Simulation summary

Calculations on Cl-doped 2H-MoSe2 (P63/mmc, 6.25% of Se sites substituted, 2.0×10²¹ cm⁻³) (bulk layered compound, periodic impurities in the neutral charge state, lattice vectors from r2SCAN+rVV10 before doping, SOC off) with r2SCAN on r2SCAN+rVV10 geometries (remark: not checked against measurements) yield an EF relative to the CB edge (undoped host, rigid bands, equal number of added electrons) of 0.228 eV and a g(EF) of the undoped host in the rigid-band model at equal electron concentration of 2e+22 per eV per cm³.
With DFT-r2SCAN, we obtain for Si-site-doped SiGe (F-43m) with 7.3×10²⁰ Sb atoms per cm³ (3.12% of that sublattice) (non-SOC calculation, ordered alloy host at its undoped r2SCAN lattice constants, periodic neutral impurity array) (remark: not checked against measurements) an EF relative to the CB edge (undoped host, equal number of excess electrons, jellium countercharge) of 0.234 eV.
With TASK on r2SCAN geometries, we obtain for 3C-SiC (F-43m) containing 1.8×10²¹ cm⁻³ of substitutional Sb_Si (3.7% of the Si sublattice) (periodically doped with neutral impurities, r2SCAN cell parameters from before doping, excluding SOC) (remark: not checked against measurements) an EF relative to the CB edge (undoped host, rigid bands, equal number of added electrons) of 0.761 eV and a g(EF) of the undoped host in the rigid-band model at equal electron concentration of 4e+21 per eV per cm³.
With DFT-r2SCAN, we obtain for the P63mc phase of GaN incorporating 1.2×10²¹ Ge atoms per cm³ in place of 2.78% of its Ga atoms (periodically doped with neutral impurities, r2SCAN cell parameters from before doping, excluding SOC) (remark: not checked against measurements) an EF relative to the CB edge (undoped host, equal number of excess electrons, jellium countercharge) of 1.343 eV.
Calculations on the P63mc phase of ZnO incorporating 1.2×10²¹ I atoms per cm³ in place of 2.78% of its O atoms (periodically doped with neutral impurities, r2SCAN cell parameters from before doping, excluding SOC) with HSE06 on r2SCAN geometries (remark: not checked against measurements) yield a Fermi level position above the CBM of 1.204 eV.
Calculations on the P63mc phase of ZnO incorporating 1.2×10²¹ Br atoms per cm³ in place of 2.78% of its O atoms (periodically doped with neutral impurities, r2SCAN cell parameters from before doping, excluding SOC) with TASK on r2SCAN geometries (remark: not checked against measurements) yield an EF relative to the CB edge (undoped host, equal number of excess electrons, jellium countercharge) of 1.150 eV.
Calculations on InGaZnO4 (R3m) with H on 1.56% of the O sites (7.7×10²⁰ cm⁻³) (crystal with Ga and Zn in separate layers, periodic array of neutral dopants, site beside 1 Ga and 3 Zn, at the undoped r2SCAN lattice, no spin-orbit coupling) with LAK on r2SCAN geometries (remark: not checked against measurements) yield an EF relative to the CB edge (undoped host, equal number of excess electrons, jellium countercharge) of 0.973 eV.
Calculations on Ge-site-doped SiGe (F-43m) with 8.7×10²⁰ Sb atoms per cm³ (3.7% of that sublattice) (non-SOC calculation, ordered alloy host at its undoped r2SCAN lattice constants, periodic neutral impurity array) with TASK on r2SCAN geometries (remark: not checked against measurements) yield an EF relative to the CB edge (undoped host, rigid bands, equal number of added electrons) of 0.265 eV and a g(EF) of the undoped host in the rigid-band model at equal electron concentration of 5e+21 per eV per cm³.